## Mg₃HfRh₄ in P4/mmm, tetragonal
r2SCAN meta-GGA results
L* value: 80
color coordinate a*: 0.00
b* value: 6
CIELAB chroma C*: 6

## TiNiAu2 in Pmmn
r2SCAN meta-GGA results
Vzz(Ti): -1.34 ×10²¹ V/m²
titanium electric field gradient (EFG) asymmetry parameter: 0.68
Ti quadrupolar coupling constant CQ (absolute value): 8.00 MHz
position of the highest-frequency peak in the titanium NQR spectrum: 1.63 MHz
Vzz(Ni): 3.44 ×10²¹ V/m²
nickel electric field gradient (EFG) asymmetry parameter: 0.52

## Gd2Cu(SO4)2(TeO3)2 in P-1
r2SCAN+U results
mean Gd Bader volume: 14.3 Å3
mean Cu Bader volume: 8.9 Å3
mean Te Bader volume: 18.1 Å3
mean S Bader volume: 3.5 Å3
mean O Bader volume: 14.7 Å3

## Cs₃NdSm₂Te₆ in C2/m, monoclinic
r2SCAN+rVV10 results
remark: 4f levels left out
calculated minimum direct band gap: 2.02 eV
calculated band-gap energy (incl. SOC): 1.20 eV
calculated smallest same-k valence-to-conduction gap with SOC: 1.89 eV